Simulation summary

## As (arsenic), 2D slab
PBEsol results
remark: without LO-TO splitting
ω$_{max}$(Γ): 313 cm-1